Computed values

C1 Ge1 Si6 Sn4 [C2] (under biaxial strain of +2.4% in the (001) plane) was studied in OFR2, where its theoretical bandgap energy equals 0.00 eV. Within B1WC, chalcopyrite AgGaTe$_{2}$ is found to have a theoretical bandgap energy of 1.12 eV. In experiments on it, the band gap is 1.32 eV (chalcopyrite, 300 K). Within HSE06+D3, Hg2 I2 O4 P1 Sb1 [Pm] is found to have a theoretical bandgap energy of 2.45 eV. Within DFT (PBEsol), Y3Ru2Pt [P4/mmm] (on the lattice of Y3Ru2Ni) is found to have a theoretical bandgap energy of 0.00 eV. Within DFT-LDA, Ag1 As2 Sc3 Se2 [P$\bar{4}$m2] (in the AgAl$_{3}$As$_{2}$Se$_{2}$ lattice) is found to have a theoretical bandgap energy of 0.62 eV. Within hybrid DFT (HSE06), Ag1 Li1 Te1 [F$\bar{4}$3m] is found to have a theoretical bandgap energy of 0.94 eV. C2 N1 Ti1 V2 [C2] was studied in hybrid DFT (HSE06), where its theoretical bandgap energy equals 0.00 eV. In1 La1 Te2 [R3m] was studied in hybrid DFT (HSE06), where its theoretical bandgap energy equals 0.95 eV. Nb1 Pt2 [Immm] was studied in DFT (r2SCAN), where its theoretical bandgap energy equals 0.00 eV. Within DD-r2SCANH, ZnSiN2 [I-42d] (+0.5% biaxial strain in the (001) plane) is found to have a theoretical bandgap energy of 5.19 eV. Mg4VO5 [I4/m] was studied in rSCAN (remark: not the ground state), where its theoretical bandgap energy equals 1.45 eV. Hg1 Se1 Sn1 [Cmme] (ε$_{biax}$ = +2% in the (001) plane, all other strains zero) was studied in DFT (r2SCAN), where its theoretical bandgap energy equals 0.00 eV.